Simulation summary

RuWO5 (#52) | r²SCAN+rVV10 | largest atomic magnetic moment: 1.00 μB | net magnetization: 0.00 T | energy by which FM order is favored over the best competing order: -50 meV per magnetic atom
NbWCo2 (P-3) | r2SCAN (remark: the magnetic order is undecided) | largest atomic magnetic moment: 1.99 μB | net magnetization: 0.75 T | absolute value of the spin polarization at EF: 25 % | energy by which FM order is favored over the best competing order: 0.0 meV per magnetic atom
TiAg5Hg (#10) | r2SCAN (remark: the magnetic order is undecided) | largest atomic magnetic moment: 1.01 μB | net magnetization: 0.00 T | absolute value of the spin polarization at EF: 0.00 % | energy by which FM order is favored over the best competing order: -3 meV per magnetic atom
Mn4Si3 (P2/m) | r2SCAN | largest atomic magnetic moment: 3.31 μB | net magnetization: 1.38 T | absolute value of the spin polarization at EF: 21 % | energy by which FM order is favored over the best competing order: 6 meV per magnetic atom
CoMnO2 (#31) | r2SCAN | largest atomic magnetic moment: 3.83 μB | net magnetization: 0.00 T | energy by which FM order is favored over the best competing order: -162 meV per magnetic atom
Sr3O2 (#129) | r2SCAN (remark: the magnetic order is undecided) | largest atomic magnetic moment: 0.10 μB | net magnetization: 0.01 T | absolute value of the spin polarization at EF: 37 %
MnGaVO4(AsO4) (#1) | HSE06 (remark: the magnetic order is undecided) | largest atomic magnetic moment: 3.15 μB | net magnetization: 0.23 T
GeRu2O5 (Pmn21) | r2SCAN | largest atomic magnetic moment: 0.97 μB | net magnetization: 0.00 T | absolute value of the spin polarization at EF: 0.00 %
VCo (#221) | r2SCAN | largest atomic magnetic moment: 1.56 μB | net magnetization: 0.95 T | absolute value of the spin polarization at EF: 63 % | energy by which FM order is favored over the best competing order: 77 meV per magnetic atom
Fe8Ti3O18 (C2/m) | r²SCAN+U | largest atomic magnetic moment: 3.94 μB | net magnetization: 0.00 T | energy by which FM order is favored over the best competing order: -185 meV per magnetic atom
K2Ba3Nb2Re2O13 (#63) | r2SCAN | largest atomic magnetic moment: 1.20 μB | net magnetization: 0.00 T | absolute value of the spin polarization at EF: 0.00 % | energy by which FM order is favored over the best competing order: -164 meV per magnetic atom
BiCu2O2(PO4) (#62) | r²SCAN+U | largest atomic magnetic moment: 0.70 μB | net magnetization: 0.00 T | energy by which FM order is favored over the best competing order: -19 meV per magnetic atom
CrTiF8 (#15) | r²SCAN+U+rVV10 (remark: the magnetic order is undecided) | largest atomic magnetic moment: 1.55 μB | net magnetization: 0.19 T | energy by which FM order is favored over the best competing order: 0.0 meV per magnetic atom
FePd3Sb2 (#187) | r2SCAN | largest atomic magnetic moment: 2.88 μB | net magnetization: 0.00 T | absolute value of the spin polarization at EF: 0.00 % | energy by which FM order is favored over the best competing order: -21 meV per magnetic atom
La6Cr6O17 (C2) | r²SCAN+U | largest atomic magnetic moment: 2.63 μB | net magnetization: 0.00 T | energy by which FM order is favored over the best competing order: -127 meV per magnetic atom
Ba3RuO5 (P4/mmm) | r2SCAN (remark: the magnetic order is undecided) | largest atomic magnetic moment: 1.12 μB | net magnetization: 0.16 T | absolute value of the spin polarization at EF: 91 % | energy by which FM order is favored over the best competing order: 0.0 meV per magnetic atom
Mg2CrAu (#11) | r2SCAN | largest atomic magnetic moment: 3.19 μB | net magnetization: 0.00 T | absolute value of the spin polarization at EF: 0.00 %
srebrodolskite (Ca2Fe2O5) | r²SCAN+U | largest atomic magnetic moment: 3.89 μB | net magnetization: 0.00 T | energy by which FM order is favored over the best competing order: -234 meV per magnetic atom [experimental value: ordered moment 4.5 μB (for Fe, 4.2 K)]
Sc3TiMnP5 (#129) | r²SCAN+rVV10 | largest atomic magnetic moment: 3.08 μB | net magnetization: 0.00 T | absolute value of the spin polarization at EF: 0.00 % | energy by which FM order is favored over the best competing order: -199 meV per magnetic atom
TiRu2O6 (P21/c) | r2SCAN | largest atomic magnetic moment: 0.91 μB | net magnetization: 0.00 T | absolute value of the spin polarization at EF: 0.00 %
Fe3CuAl4 (#139) | r2SCAN | largest atomic magnetic moment: 2.14 μB | net magnetization: 0.23 T | absolute value of the spin polarization at EF: 22 % | energy by which FM order is favored over the best competing order: -158.4 meV per magnetic atom
KIrO4 (#141) | HSE06 | largest atomic magnetic moment: 0.58 μB | net magnetization: 0.00 T | energy by which FM order is favored over the best competing order: -10 meV per magnetic atom
NiMoO3 (#182) | r²SCAN+U | largest atomic magnetic moment: 1.62 μB | net magnetization: 0.00 T | absolute value of the spin polarization at EF: 100 % | energy by which FM order is favored over the best competing order: -45 meV per magnetic atom
MgMn2Pd3 (#67) | r2SCAN | largest atomic magnetic moment: 4.17 μB | net magnetization: 0.00 T | absolute value of the spin polarization at EF: 0.00 % | energy by which FM order is favored over the best competing order: -79 meV per magnetic atom
BaCuO2 (Cmcm) | r²SCAN+U | largest atomic magnetic moment: 0.55 μB | net magnetization: 0.00 T | energy by which FM order is favored over the best competing order: -164 meV per magnetic atom
Ir2SiO7 (I41/a) | r²SCAN+rVV10 | largest atomic magnetic moment: 0.36 μB | net magnetization: 0.00 T
La2PtO5 (I4/mcm) | r2SCAN (remark: the magnetic order is undecided) | largest atomic magnetic moment: 0.73 μB | net magnetization: 0.18 T | absolute value of the spin polarization at EF: 99 % | energy by which FM order is favored over the best competing order: 0.0 meV per magnetic atom
Y6Fe3Ni (#38) | r2SCAN (remark: the magnetic order is undecided) | largest atomic magnetic moment: 2.70 μB | net magnetization: 0.21 T | absolute value of the spin polarization at EF: 35 % | energy by which FM order is favored over the best competing order: 0.0 meV per magnetic atom
MoRu2Cu (Cmcm) | r2SCAN (remark: the magnetic order is undecided) | largest atomic magnetic moment: 0.31 μB | net magnetization: 0.12 T | absolute value of the spin polarization at EF: 2 % | energy by which FM order is favored over the best competing order: 2.9 meV per magnetic atom
Ni2ZrO5 (#166) | r²SCAN+U | largest atomic magnetic moment: 1.77 μB | net magnetization: 0.00 T | energy by which FM order is favored over the best competing order: -77 meV per magnetic atom
MnCu (#123) | r2SCAN | largest atomic magnetic moment: 3.81 μB | net magnetization: 0.00 T | absolute value of the spin polarization at EF: 0.00 % | energy by which FM order is favored over the best competing order: -90 meV per magnetic atom
Mg2CrRuO6 (R3) | r²SCAN+U | largest atomic magnetic moment: 2.28 μB | net magnetization: 0.00 T | energy by which FM order is favored over the best competing order: -88 meV per magnetic atom